MgO6PtSc2 [R-3, No. 148] by r²SCAN -> √⟨u_c²⟩ of O at 298 K 0.080 Å, u_rms,⊥c(O, 298 K) 0.070 Å
HgMg2Se5Zn2 [I-4m2, No. 119] by r2SCAN+rVV10 -> √⟨u_c²⟩ of Se at 298 K 0.112 Å, u_rms,⊥c(Se, 298 K) 0.115 Å
AsFO4Th [C2/m, No. 12] by r²SCAN -> RMS atomic displacement (Th, a axis, 298 K) 0.076 Å, RMS atomic displacement (Th, b axis, 298 K) 0.072 Å, √⟨u_c²⟩ of Th at 298 K 0.073 Å, RMS atomic displacement (As, a axis, 298 K) 0.076 Å, RMS atomic displacement (As, b axis, 298 K) 0.079 Å, √⟨u_c²⟩ of As at 298 K 0.068 Å
Cu2La2O2STe [P4mm, No. 99] by r²SCAN -> √⟨u_c²⟩ of Te at 298 K 0.107 Å, u_rms,⊥c(Te, 298 K) 0.096 Å, √⟨u_c²⟩ of S at 298 K 0.101 Å, u_rms,⊥c(S, 298 K) 0.114 Å
C3FLa2NaO9 [P-6m2, No. 187] by r²SCAN -> √⟨u_c²⟩ of O at 298 K 0.122 Å, u_rms,⊥c(O, 298 K) 0.100 Å, √⟨u_c²⟩ of F at 298 K 0.082 Å, u_rms,⊥c(F, 298 K) 0.164 Å
B2Fe3U [P6/mmm, No. 191] by r²SCAN -> √⟨u_c²⟩ of U at 298 K 0.064 Å, u_rms,⊥c(U, 298 K) 0.068 Å, √⟨u_c²⟩ of Fe at 298 K 0.071 Å, u_rms,⊥c(Fe, 298 K) 0.071 Å, √⟨u_c²⟩ of B at 298 K 0.069 Å, u_rms,⊥c(B, 298 K) 0.078 Å
Li8N2Se [I4_1md, No. 109] by r²SCAN -> √⟨u_c²⟩ of Li at 298 K 0.128 Å, u_rms,⊥c(Li, 298 K) 0.132 Å, √⟨u_c²⟩ of N at 298 K 0.090 Å, u_rms,⊥c(N, 298 K) 0.084 Å, √⟨u_c²⟩ of Se at 298 K 0.102 Å, u_rms,⊥c(Se, 298 K) 0.115 Å
CoGeLi2S4 [Pc, No. 7] by r²SCAN -> RMS atomic displacement (Li, a axis, 298 K) 0.147 Å, RMS atomic displacement (Li, b axis, 298 K) 0.145 Å, √⟨u_c²⟩ of Li at 298 K 0.142 Å, RMS atomic displacement (Co, a axis, 298 K) 0.106 Å, RMS atomic displacement (Co, b axis, 298 K) 0.103 Å, √⟨u_c²⟩ of Co at 298 K 0.104 Å
Ca2MoO6Ta [P2_1/c, No. 14] by r2SCAN+U -> RMS atomic displacement (Mo, a axis, 298 K) 0.053 Å, RMS atomic displacement (Mo, b axis, 298 K) 0.052 Å, √⟨u_c²⟩ of Mo at 298 K 0.053 Å, RMS atomic displacement (O, a axis, 298 K) 0.079 Å, RMS atomic displacement (O, b axis, 298 K) 0.079 Å, √⟨u_c²⟩ of O at 298 K 0.082 Å
As2K2Pt [Cmcm, No. 63] by r2SCAN+rVV10 -> RMS atomic displacement (As, a axis, 298 K) 0.132 Å, RMS atomic displacement (As, b axis, 298 K) 0.137 Å, √⟨u_c²⟩ of As at 298 K 0.131 Å
CuIn3Sb2Te2 [P-4m2, No. 115] by r2SCAN+rVV10 -> √⟨u_c²⟩ of Cu at 298 K 0.143 Å, u_rms,⊥c(Cu, 298 K) 0.135 Å, √⟨u_c²⟩ of In at 298 K 0.126 Å, u_rms,⊥c(In, 298 K) 0.125 Å, √⟨u_c²⟩ of Sb at 298 K 0.117 Å, u_rms,⊥c(Sb, 298 K) 0.119 Å
BeCl4Li2 [Pnma, No. 62] by r²SCAN -> RMS atomic displacement (Cl, a axis, 298 K) 0.131 Å, RMS atomic displacement (Cl, b axis, 298 K) 0.131 Å, √⟨u_c²⟩ of Cl at 298 K 0.118 Å